Calculated properties

According to r2SCANh, tetragonal Zn10Si9As16Te4 in I-4 has a net magnetic moment μ of 0.00 Bohr magnetons per atom.

According to DFT-PBEsol, hexagonal TaAlB4 in P6/mmm has an elastic shear modulus of 182 GPa and a Young's modulus of 433 GPa.

At the r2SCAN, harmonic level, orthorhombic TbIrGe in Pnma (element: Ge) shows a r2SCAN wavenumber of the lowest Γ-point optical phonon (negative when imaginary) of 69 cm^-1, a highest optical phonon frequency at the Gamma point calculated with r2SCAN without LO/TO splitting of 232 cm^-1, a r2SCAN minimum phonon frequency ω_min over cell-doubling modes (< 0 if imaginary) of 37 cm^-1, a frequency of the most unstable phonon mode from r2SCAN (negative, or 0 if all modes are stable) of 0 cm^-1, a max. phonon freq. (r2SCAN) of 240 cm^-1 and a mode-averaged phonon frequency ω_avg from the r2SCAN meta-GGA of 133 cm^-1.

At the DFT-r2SCAN level, Cu2WO4 in I41/a shows a net magnetic moment μ of 0.00 Bohr magnetons per atom.

At the revTPSS level, trigonal TiMo2 in P-3m1 shows a ρ_calc of 8.58 g/cm3 and a total density of states (TDOS) at EF of 1.10 per eV per atom.

At the PBEsol, for the best-conducting or the mean polarisation level, half-Heusler MgPtSn (wavelength: 633, thickness: 10) shows an energy ħω_pl of the lowest plasma resonance (highest-conductivity or mean polarisation) of 2.65 eV.

According to DFT-r2SCAN, monoclinic LaInP2S6 in P2_1 has a ρ_calc of 3.41 g/cm3, a formation energy with respect to competing phases of 65 meV/atom and an E_coh per atom of 4.03 eV atom⁻¹.

At the r2SCAN+U level, rhombohedral V2W2O11 in R-3m shows a formation enthalpy of -2.19 eV atom⁻¹.